Within LAK on r2SCAN geometries, an O atom (bonded to 3 Ga; 2.68 Å from the defect) at an O vacancy holding two H (charge 0; as two H on metals; the missing O was bonded to 3 Ga; nearest metals Ga at 1.8 Å, Ga at 1.9 Å, Ga at 2.0 Å, Ga at 2.8 Å and Ga at 3.2 Å) in amorphous Ga2O3 (remark: such values missed their lab check; a learned potential made the glass) is found to have a ¹⁷O NMR quadrupolar coupling parameter C_Q of 4.26 MHz. An O atom (bonded to 2 In and 1 Ga; 3.14 Å from the defect) at an O vacancy (charge +2; the missing O was bonded to 3 In; nearest metals In at 2.4 Å, In at 2.6 Å, In at 2.8 Å, In at 2.8 Å and Ga at 2.9 Å) in amorphous In-Ga-O with In:Ga = 3:1 was studied in LAK on r2SCAN geometries (remark: such values missed their lab check; a learned potential made the glass), where its ¹⁷O NMR quadrupolar coupling parameter C_Q equals 5.86 MHz. Within LAK on r2SCAN geometries, an O atom (neighbours In at 2.06 Å (which has 5 O), In at 2.09 Å (5 O), In at 2.10 Å (6 O); 2.58 Å from the defect) at an O vacancy holding one H (charge -1; as H on metal; the missing O was bonded to 3 In; nearest metals In at 1.9 Å, In at 2.0 Å, In at 2.4 Å, In at 3.0 Å and Ga at 3.5 Å) in a-InGaZnO (In:Ga:Zn = 3:2:1) (remark: such values missed their lab check; a learned potential made the glass; metals trap two of the electrons, and in HSE06 such forms are almost never as stable as charge +1; the sign means little, as η is near 1) is found to have a ¹⁷O NMR quadrupolar coupling parameter C_Q of -3.29 MHz and a η (EFG) of 0.75. An O atom (bonded to 1 In and 2 Ga at 1.85 to 2.22 Å) in amorphous In-Ga-O with In:Ga = 1:2 (no defects, quench #3) was studied in r2SCAN with semicore states (remark: such values missed their lab check; a learned potential made the glass), where its ¹⁷O NMR quadrupolar coupling parameter C_Q equals 4.48 MHz. An O atom (bonded to 2 Ga and 1 Zn; 3.74 Å from the defect) at interstitial H (charge -1; as a hydroxyl; nearest metals Zn at 2.5 Å, Ga at 2.5 Å, Zn at 2.6 Å, Ga at 2.7 Å and Zn at 2.8 Å) in amorphous Ga-Zn oxide (Ga:Zn = 1:2) was studied in LAK on r2SCAN geometries (remark: such values missed their lab check; a learned potential made the glass; it may ionize in a larger cell; metals trap two of the electrons, and in HSE06 such forms are almost never as stable as charge +1), where its ¹⁷O NMR quadrupolar coupling parameter C_Q equals 5.37 MHz. Within HSE06 on r2SCAN geometries, an O atom (bonded to 2 In and 2 Zn; 3.43 Å from the defect) at an O vacancy (charge 0; the missing O was bonded to 4 In; nearest metals In at 1.7 Å, In at 2.0 Å, In at 2.5 Å, In at 2.9 Å and Zn at 3.7 Å) in amorphous In-Ga-Zn oxide (In:Ga:Zn = 10:1:1) (remark: such values missed their lab check; a learned potential made the glass) is found to have a ¹⁷O NMR quadrupolar coupling parameter C_Q of 1.70 MHz. Within LAK on r2SCAN geometries, an O atom (bonded to 2 In and 2 Zn at 2.00 to 2.26 Å) in a-InGaZnO (In:Ga:Zn = 1:2:1) (no defects, quench #7) (remark: such values missed their lab check; a learned potential made the glass) is found to have a ¹⁷O NMR quadrupolar coupling parameter C_Q of -2.38 MHz. An O atom (bonded to 1 In, 1 Ga and 1 Zn at 1.84 to 2.07 Å) in a-InGaZnO (In:Ga:Zn = 2:3:1) (no defects, quench #4) was studied in r2SCAN with semicore states (remark: such values missed their lab check; a learned potential made the glass), where its ¹⁷O NMR quadrupolar coupling parameter C_Q equals 5.25 MHz. Within HSE06 on r2SCAN geometries, an O atom (bonded to 2 In and 2 Zn; 3.57 Å from the defect) at interstitial H (charge -1; as H on metal; nearest metals Zn at 1.6 Å, In at 1.8 Å, Zn at 2.4 Å, Zn at 2.9 Å and Zn at 3.1 Å) in amorphous In-Zn-O with In:Zn = 1:2 (remark: such values missed their lab check; a learned potential made the glass; usually not the lowest form at this charge) is found to have a ¹⁷O NMR quadrupolar coupling parameter C_Q of 1.12 MHz. Within HSE06 on r2SCAN geometries, an O atom (bonded to 4 Ga; 2.74 Å from the defect) at an O vacancy with one H 3.9 Å away (charge +1; as H on metal; the missing O was bonded to 3 Ga; the metals nearest to the vacant site are Ga at 1.8 Å, Ga at 2.1 Å, Ga at 2.4 Å, Ga at 2.9 Å and Ga at 3.2 Å) in amorphous Ga-Zn-O with Ga:Zn = 5:1 (remark: such values missed their lab check; a learned potential made the glass) is found to have a ¹⁷O NMR quadrupolar coupling parameter C_Q of -2.61 MHz. An O atom (bonded to 2 In, 1 Ga and 1 Zn; to 2 In and 1 Ga without the defect; 2.63 Å from the defect) at interstitial H (charge -1; as a hydroxyl; nearest metals Ga at 2.4 Å, Zn at 2.5 Å, Ga at 2.8 Å, In at 2.8 Å and Zn at 3.0 Å) in a-InGaZnO (In:Ga:Zn = 1:4:1) was studied in r2SCAN (remark: such values missed their lab check; a learned potential made the glass; metals trap two of the electrons, and in HSE06 such forms are almost never as stable as charge +1), where its ¹⁷O NMR quadrupolar coupling parameter C_Q equals 4.31 MHz and its η (EFG) equals 0.19. Within LAK on r2SCAN geometries, an O atom (bonded to 1 Ga and 2 Zn; 3.43 Å from the defect) at interstitial H (charge +1; as a hydroxyl; nearest metals Ga at 2.4 Å, Zn at 2.6 Å, Ga at 2.7 Å, Ga at 2.9 Å and Zn at 3.0 Å) in amorphous In-Ga-Zn oxide (In:Ga:Zn = 1:3:2) (remark: such values missed their lab check; a learned potential made the glass) is found to have a ¹⁷O NMR quadrupolar coupling parameter C_Q of 4.26 MHz. Within HSE06 on r2SCAN geometries, an O atom (bonded to 2 In and 1 Ga; 3.00 Å from the defect) at an O vacancy holding two H (charge +2; as one H on metal and a hydroxyl; the missing O was bonded to 1 In and 2 Ga; nearest metals Ga at 2.0 Å, Ga at 2.1 Å, In at 2.4 Å, In at 3.0 Å and Ga at 3.7 Å) in amorphous In-Ga-O with In:Ga = 2:1 (remark: such values missed their lab check; a learned potential made the glass) is found to have a ¹⁷O NMR quadrupolar coupling parameter C_Q of 4.50 MHz. An O atom (bonded to 3 In and 1 Zn at 2.03 to 2.22 Å) in a-InGaZnO (In:Ga:Zn = 3:1:1) (no defects, quench #8) was studied in r2SCAN with semicore states (remark: such values missed their lab check; a learned potential made the glass), where its ¹⁷O NMR quadrupolar coupling parameter C_Q equals 2.30 MHz. Within HSE06 on r2SCAN geometries, an O atom (bonded to 2 Ga and 1 Zn; 2.47 Å from the defect) at an O vacancy holding two H (charge 0; as two H on metals; the missing O was bonded to 2 Ga and 1 Zn; nearest metals Ga at 1.8 Å, Ga at 1.9 Å, Zn at 2.4 Å, Zn at 2.6 Å and Ga at 3.4 Å) in amorphous Ga-Zn-O with Ga:Zn = 1:1 (remark: such values missed their lab check; a learned potential made the glass; includes a lasting rearrangement of the glass) is found to have a ¹⁷O NMR quadrupolar coupling parameter C_Q of 4.41 MHz. Within LAK on r2SCAN geometries, an O atom (bonded to 4 In; 2.76 Å from the defect) at interstitial H (charge +1; as a hydroxyl; nearest metals Zn at 2.3 Å, Zn at 2.3 Å, In at 2.5 Å, In at 2.6 Å and In at 2.7 Å) in amorphous In-Zn-O with In:Zn = 5:1 (remark: such values missed their lab check; a learned potential made the glass; the sign means little, as η is near 1) is found to have a ¹⁷O NMR quadrupolar coupling parameter C_Q of -2.42 MHz. Within HSE06 on r2SCAN geometries, an O atom (bonded to 2 In and 2 Ga; to 2 In and 1 Ga without the defect; 3.85 Å from the defect) at interstitial H (charge -1; as H on metal; nearest metals Ga at 1.8 Å, In at 1.9 Å, In at 3.0 Å, In at 3.6 Å and In at 3.7 Å) in amorphous In-Ga oxide (In:Ga = 1:1) (remark: such values missed their lab check; a learned potential made the glass; usually not the lowest form at this charge; includes a lasting rearrangement of the glass) is found to have a ¹⁷O NMR quadrupolar coupling parameter C_Q of -1.26 MHz. An O atom (bonded to 1 Ga and 2 Zn; 2.50 Å from the defect) at an O vacancy holding two H (charge 0; as two H on metals; the missing O was bonded to 2 Ga and 2 Zn; nearest metals Ga at 2.2 Å, Ga at 2.4 Å, Zn at 2.5 Å, Zn at 2.6 Å and Ga at 3.6 Å) in amorphous Ga-Zn-O with Ga:Zn = 2:1 was studied in r2SCAN (remark: such values missed their lab check; a learned potential made the glass), where its ¹⁷O NMR quadrupolar coupling parameter C_Q equals 5.31 MHz and its η (EFG) equals 0.82. An O atom (bonded to 1 Ga and 2 Zn; 2.87 Å from the defect) at an O vacancy holding one H (charge -1; as H on metal; the missing O was bonded to 1 Ga and 2 Zn; nearest metals Zn at 1.6 Å, Ga at 1.7 Å, Zn at 2.1 Å, Zn at 3.2 Å and Ga at 3.3 Å) in amorphous In-Ga-Zn oxide (In:Ga:Zn = 1:1:2) was studied in HSE06 on r2SCAN geometries (remark: such values missed their lab check; a learned potential made the glass; it may ionize in a larger cell; metals trap two of the electrons, and in HSE06 such forms are almost never as stable as charge +1), where its ¹⁷O NMR quadrupolar coupling parameter C_Q equals 4.04 MHz. An O atom (bonded to 1 In and 3 Zn at 1.90 to 2.17 Å) in amorphous In-Zn-O with In:Zn = 1:3 (no defects, quench #5) was studied in LAK on r2SCAN geometries (remark: such values missed their lab check; a learned potential made the glass), where its ¹⁷O NMR quadrupolar coupling parameter C_Q equals 1.02 MHz. An O atom (bonded to 1 In, 1 Ga and 2 Zn; 2.89 Å from the defect) at an O vacancy holding one H (charge +1; as H on metal; the missing O was bonded to 3 In and 1 Zn; nearest metals In at 2.0 Å, Zn at 2.3 Å, In at 2.4 Å, In at 2.5 Å and Zn at 2.8 Å) in a-InGaZnO (In:Ga:Zn = 2:1:3) was studied in LAK on r2SCAN geometries (remark: such values missed their lab check; a learned potential made the glass), where its ¹⁷O NMR quadrupolar coupling parameter C_Q equals -2.23 MHz. Within HSE06 on r2SCAN geometries, an O atom (bonded to 1 In, 1 Ga and 2 Zn; 3.86 Å from the defect) at an O vacancy with one H 2.3 Å away (charge -1; as H on metal; the missing O was bonded to 2 In and 2 Zn; the metals nearest to the vacant site are Zn at 1.6 Å, In at 1.8 Å, Zn at 1.9 Å, In at 2.3 Å and Ga at 3.4 Å) in amorphous InGaZnO4 (cooled at 270 K/ps) (remark: such values missed their lab check; a learned potential made the glass; it may ionize in a larger cell; metals trap two of the electrons, and in HSE06 such forms are almost never as stable as charge +1) is found to have a ¹⁷O NMR quadrupolar coupling parameter C_Q of -1.54 MHz. Within LAK on r2SCAN geometries, an O atom (bonded to 1 In and 2 Zn; 2.89 Å from the defect) at interstitial H (charge +1; as a hydroxyl; nearest metals Zn at 2.3 Å, Zn at 2.4 Å, Zn at 2.8 Å, Zn at 2.9 Å and In at 2.9 Å) in a-InGaZnO (In:Ga:Zn = 1:3:6) (remark: such values missed their lab check; a learned potential made the glass) is found to have a ¹⁷O NMR quadrupolar coupling parameter C_Q of 4.76 MHz. Within HSE06 on r2SCAN geometries, an O atom (bonded to 2 In and 1 Ga; to 3 In and 1 Ga without the defect; 3.85 Å from the defect) at interstitial H (charge +1; as a hydroxyl; nearest metals In at 2.5 Å, Ga at 2.5 Å, Zn at 2.9 Å, In at 2.9 Å and In at 3.1 Å) in a-InGaZnO (In:Ga:Zn = 5:1:3) (remark: such values missed their lab check; a learned potential made the glass; includes a lasting rearrangement of the glass) is found to have a ¹⁷O NMR quadrupolar coupling parameter C_Q of 3.76 MHz. An O atom (bonded to 4 Zn; 3.52 Å from the defect) at interstitial H (charge +1; as a hydroxyl; nearest metals Zn at 2.4 Å, Zn at 2.5 Å, Zn at 2.6 Å, Zn at 2.8 Å and Zn at 2.8 Å) in amorphous Ga-Zn-O with Ga:Zn = 1:5 was studied in LAK on r2SCAN geometries (remark: such values missed their lab check; a learned potential made the glass), where its ¹⁷O NMR quadrupolar coupling parameter C_Q equals -0.50 MHz. Within r2SCAN with semicore states, an O atom (bonded to 1 In and 2 Ga at 1.83 to 2.16 Å) in amorphous In-Ga-O with In:Ga = 1:5 (no defects, quench #4) (remark: such values missed their lab check; a learned potential made the glass; the sign means little, as η is near 1) is found to have a ¹⁷O NMR quadrupolar coupling parameter C_Q of 3.54 MHz.